Computed values

Compound & Symmetry & System & Theory & Remark & Result \\
\hline
ordered Hf$_{0.5}$Zr$_{0.5}$O$_2$ & Pc, monoclinic & pair made of a substitutional gallium impurity at the hafnium site and a substitutional silicon impurity at the hafnium site (GaHf–SiHf), polar orthorhombic phase, Hf and Zr in alternate (001) planes, charge 0, spin 1/2, about C1 symmetry, nucleus: Zr with 7 O at 2.01 to 2.39 Å, 2.39 Å from the atom with the most spin & HSE06 hybrid DFT & a lower, rearranged state exists & quadrupolar coupling constant of ⁹¹Zr -56.9 MHz; η$_Q$ 0.38; site spin magnetisation (Voronoi-cell integration) -0.004 electrons; spin-up minus spin-down s occupation in the atom's PAW sphere -0.001 electrons; N$_d$↑ − N$_d$↓ in the atom's PAW sphere -0.003 electrons \\
monoclinic zirconia & - & pair made of a substitutional chlorine impurity at the oxygen site and hydrogen in an interstitial position (Cl$_{O}$–H$_{i}$), charge -1, spin 1/2, on the O site with 3 Zr at a mean 2.09 Å, about C1 symmetry, nucleus: Zr with 7 O at 2.05 to 2.34 Å and 1 Cl at 3.28 Å, 4.02 Å from the atom with the most spin & HSE06 hybrid DFT & not checked against measurements; the sign means little, as η is near 1 & quadrupolar coupling constant of ⁹¹Zr -28.4 MHz; η$_Q$ 0.96 \\